Within r2SCAN, YRh$_3$In$_2$ intermetallic in P$\bar{3}$m1, No. 164 is found to have an elongation of the crystal's equilibrium form of 1, a degree of flatness of the equilibrium particle shape of 1.018, a Wulff-averaged surface energy of 1.33 J/m², an energy of formation for a particle 5 nanometres in size of -0.524 eV/atom and a degree of sphericity of the equilibrium crystal habit of 0.91.
Y5Al2O2 in Imma was studied in r2SCAN (remark: with most of the surface rearranged), where its elongation of the crystal's equilibrium form equals 1.05, its degree of flatness of the equilibrium particle shape equals 1.029, its dominant facet family's share of the equilibrium crystal shape (ECS) area equals 30 %, its Wulff-averaged surface energy equals 1.01 J/m², its energy of formation for a particle 5 nanometres in size equals -1.376 eV/atom and its degree of sphericity of the equilibrium crystal habit equals 0.95.
yttrium phosphate in P2$_1$/c, No. 14 was studied in r2SCAN, where its elongation of the crystal's equilibrium form equals 1.7, its degree of flatness of the equilibrium particle shape equals 1, its dominant facet family's share of the equilibrium crystal shape (ECS) area equals 52 %, its Wulff-averaged surface energy equals 0.75 J/m², its energy of formation for a particle 5 nanometres in size equals -3.190 eV/atom and its degree of sphericity of the equilibrium crystal habit equals 0.86.
Mo5B3 in I4/mcm was studied in r2SCAN, where its elongation of the crystal's equilibrium form equals 1, its degree of flatness of the equilibrium particle shape equals 1.08, its dominant facet family's share of the equilibrium crystal shape (ECS) area equals 41 %, its Wulff-averaged surface energy equals 3.12 J/m², its energy of formation for a particle 5 nanometres in size equals -0.087 eV/atom and its degree of sphericity of the equilibrium crystal habit equals 0.97.
Within r2SCAN, Ti5Si3 in P63/mcm is found to have an elongation of the crystal's equilibrium form of 1, a degree of flatness of the equilibrium particle shape of 1.15, a dominant facet family's share of the equilibrium crystal shape (ECS) area of 33 %, a Wulff-averaged surface energy of 2.266 J/m², an energy of formation for a particle 5 nanometres in size of -0.533 eV/atom and a degree of sphericity of the equilibrium crystal habit of 0.97.
zirconium silicide (Zr$_3$Si) in P4$_2$/n, No. 86 was studied in r2SCAN, where its elongation of the crystal's equilibrium form equals 1, its degree of flatness of the equilibrium particle shape equals 1.028, its dominant facet family's share of the equilibrium crystal shape (ECS) area equals 24 %, its Wulff-averaged surface energy equals 1.91 J/m², its energy of formation for a particle 5 nanometres in size equals -0.292 eV/atom and its degree of sphericity of the equilibrium crystal habit equals 0.97.
Within r²SCAN+rVV10, Mn13Ge2 in P-1 is found to have an elongation of the crystal's equilibrium form of 1.08, a degree of flatness of the equilibrium particle shape of 1.124, a dominant facet family's share of the equilibrium crystal shape (ECS) area of 27 %, a Wulff-averaged surface energy of 1.66 J/m² and an energy of formation for a particle 5 nanometres in size of 0.146 eV/atom.
Within r²SCAN+rVV10, Pb$_2$UTeO$_8$ in P2$_1$/c, No. 14 is found to have an elongation of the crystal's equilibrium form of 1.06, a degree of flatness of the equilibrium particle shape of 1.59, a dominant facet family's share of the equilibrium crystal shape (ECS) area of 36 %, a Wulff-averaged surface energy of 0.75 J/m², an energy of formation for a particle 5 nanometres in size of -1.914 eV/atom and a degree of sphericity of the equilibrium crystal habit of 0.84.
ScZr7 in Immm was studied in r2SCAN, where its elongation of the crystal's equilibrium form equals 1.01, its degree of flatness of the equilibrium particle shape equals 1.035, its dominant facet family's share of the equilibrium crystal shape (ECS) area equals 24 %, its Wulff-averaged surface energy equals 1.75 J/m², its energy of formation for a particle 5 nanometres in size equals 0.325 eV/atom and its degree of sphericity of the equilibrium crystal habit equals 0.96.
Ti3Si in P42/n was studied in r2SCAN, where its elongation of the crystal's equilibrium form equals 1, its degree of flatness of the equilibrium particle shape equals 1.01, its dominant facet family's share of the equilibrium crystal shape (ECS) area equals 27 %, its Wulff-averaged surface energy equals 2.073 J/m², its energy of formation for a particle 5 nanometres in size equals -0.263 eV/atom and its degree of sphericity of the equilibrium crystal habit equals 0.96.
GdNiGe3 in Cmmm was studied in r2SCAN, where its elongation of the crystal's equilibrium form equals 1.32, its degree of flatness of the equilibrium particle shape equals 1.04, its Wulff-averaged surface energy equals 1.178 J/m², its energy of formation for a particle 5 nanometres in size equals -0.422 eV/atom and its degree of sphericity of the equilibrium crystal habit equals 0.92.
cubic zirconium carbide was studied in r2SCAN, where its elongation of the crystal's equilibrium form equals 1, its degree of flatness of the equilibrium particle shape equals 1, its dominant facet family's share of the equilibrium crystal shape (ECS) area equals 100 %, its Wulff-averaged surface energy equals 1.713 J/m², its energy of formation for a particle 5 nanometres in size equals -0.794 eV/atom and its degree of sphericity of the equilibrium crystal habit equals 0.81. Experimentally, it has a mean surface energy of 0.9 J/m².
Within r2SCAN, Mg3Pt2In in Fd-3m is found to have an elongation of the crystal's equilibrium form of 1, a degree of flatness of the equilibrium particle shape of 1, a Wulff-averaged surface energy of 1.094 J/m², an energy of formation for a particle 5 nanometres in size of -0.536 eV/atom and a degree of sphericity of the equilibrium crystal habit of 0.97.
Within r²SCAN+rVV10, hafnium zirconium oxide (HfZr$_2$O) in Pnna, No. 52 is found to have an elongation of the crystal's equilibrium form of 1.03, a degree of flatness of the equilibrium particle shape of 1.014, a dominant facet family's share of the equilibrium crystal shape (ECS) area of 25 %, a Wulff-averaged surface energy of 2.16 J/m², an energy of formation for a particle 5 nanometres in size of -1.221 eV/atom and a degree of sphericity of the equilibrium crystal habit of 0.96.
nitratine (sodium nitrate) in R$\bar{3}$c, No. 167 was studied in r2SCAN, where its elongation of the crystal's equilibrium form equals 1, its degree of flatness of the equilibrium particle shape equals 1.45, its dominant facet family's share of the equilibrium crystal shape (ECS) area equals 89 %, its Wulff-averaged surface energy equals 0.21 J/m², its energy of formation for a particle 5 nanometres in size equals -0.978 eV/atom and its degree of sphericity of the equilibrium crystal habit equals 0.825.
titanium niobium nitride (TiNbN$_2$) in P4/mmm, No. 123 was studied in r2SCAN, where its elongation of the crystal's equilibrium form equals 1.1, its degree of flatness of the equilibrium particle shape equals 1, its dominant facet family's share of the equilibrium crystal shape (ECS) area equals 68.8 %, its Wulff-averaged surface energy equals 1.35 J/m², its energy of formation for a particle 5 nanometres in size equals -1.394 eV/atom and its degree of sphericity of the equilibrium crystal habit equals 0.81.